DFT results

## tetragonal AgCsF6Fe (space group No. 129)
r2SCAN+U results
total magnetic moment per atom: 0.00 μB per atom

## orthorhombic Se4ThZn2 (space group No. 66)
HSE results
calculated electronic band gap: 2.19 eV

## orthorhombic Cs2Pd3Se4 (space group No. 69)
r2SCAN+rVV10 results
mean atomic volume: 28.2 Å³ per atom

## monoclinic lithium ruthenate (space group No. 12)
r²SCAN results
remark: the magnetic order is undecided
maximum local magnetic moment: 0.58 Bohr magnetons
net magnetization: 0.00 T
unsigned degree of spin polarisation at EF: 0.0 %
energy gain of the FM state over the most stable alternative spin configuration: -1 meV per magnetic atom